First-principles data

Fe6Co2PtNi3 (Pm), +2.4% biaxial strain in the (001) plane by DFT-PBEsol → net magnetization 1.78 Bohr magnetons per atom
YNbFe4 (F-43m) by DFT-PBEsol → net magnetization 0.97 Bohr magnetons per atom
Ca2MnSi3 (P6/mmm) by DFT-PBE → net magnetization 0.65 Bohr magnetons per atom
MnCl2 (C2/m), uniaxial [100] strain of +2% by DFT (LDA) → net magnetization 0.00 Bohr magnetons per atom